PBEsol ΔSCF on HSE06 geometries gives a Si atom (bonded to 5 O at 1.65 to 1.81 Å; 1.8 Å from the defect's centre; 3.6 Å into the amorphous SiO2 from the interface) at an O dangling bond (backed by one Si) (charge -1; 4.0 Å into the amorphous SiO2 from the interface) in a stack of SiO2 on Si(001) (remark: atoms' shifts narrowly missed their lab check; one small model of the interface; the frozen core made Si's shifts 12% too large in test molecules) a ΔE$_B$(Si 2p) relative to the same atom in the defect-free system of -1.02 eV, an initial-state component of the Si 2p CLS vs. the same atom in the defect-free cell of -0.90 eV and a final-state (screening) contribution to the Si 2p binding energy shift relative to the same atom in the defect-free structure of -0.12 eV. HSE06 ΔSCF predicts that a Si atom (bonded to 4 O at 1.63 to 1.64 Å; 5.1 Å into the amorphous SiO2 from the interface at the Si face (0001) of 4H-SiC) in a stack of 4H-SiC/SiO$_2$ heterostructure formed on the polar faces (model no. 4) (remark: atoms' shifts narrowly missed their lab check; one small model of the interface; the frozen core made Si's shifts 12% too large in test molecules; includes this model's interface dipole) has a Si 2p core-level shift with respect to the mean binding energy in the 4H-SiC interior of 3.06 eV. HSE06 ΔSCF on r²SCAN geometries gives the Pt–In complex (Pt$_{\mathrm{Si}}$–In$_{\mathrm{Si}}$) in Si (charge -1, atom: Si with 3 Si at 2.31 to 2.35 Å and 1 Pt at 2.32 Å, 2.3 Å from the defect) (remark: such values missed their lab check; one k-point can split like atoms by about 0.3 eV; the frozen core may make Si's shifts 10 to 20% too large) a Si 2p BE shift vs. pristine crystal of -0.96 eV.